Computed values

We ran HSE06 on monoclinic InGa2AlAs4 (C2) and found that its density ρ is 4.983 g/cm³, its average nearest-neighbor distance ⟨dNN⟩ is 2.483 Å, its average bond length from In to its 4 closest atoms is 2.620 Å and its average bond length from Ga to its 4 closest atoms is 2.467 Å.